Computed values

Within PBEsol on HSE06 bands + spin-orbit coupling, ordered Ge0.5Si0.5C [R3m] (remark: doubtful) is found to have a μn (directional avg., T = 300 K) of 808.9 cm² V⁻¹ s⁻¹, a μn (⊥ c, T = 300 K) of 711.8 cm² V⁻¹ s⁻¹, an electron mobility parallel to c at room temperature of 1003 cm² V⁻¹ s⁻¹, an electron mobility (strain-plane average, 300 K) of 711.8 cm² V⁻¹ s⁻¹, an out-of-plane electron mobility at room temperature under in-plane strain of 1003 cm² V⁻¹ s⁻¹ and a μp at room temperature (isotropic average) of 316.4 cm² V⁻¹ s⁻¹. Within PBEsol on HSE06 bands + spin-orbit coupling, ordered In0.5Ga0.5N [P3m1] (-3% (0001) biaxial strain) is found to have a μn (directional avg., T = 300 K) of 1495 cm² V⁻¹ s⁻¹, an electron mobility (strain-plane average, 300 K) of 1302 cm² V⁻¹ s⁻¹, an out-of-plane electron mobility at room temperature under in-plane strain of 1882 cm² V⁻¹ s⁻¹, a μp at room temperature (isotropic average) of 46.46 cm² V⁻¹ s⁻¹, a mean in-plane hole mobility at room temperature (plane of strain) of 53.86 cm² V⁻¹ s⁻¹ and a μp normal to the strained plane at room temperature of 31.64 cm² V⁻¹ s⁻¹.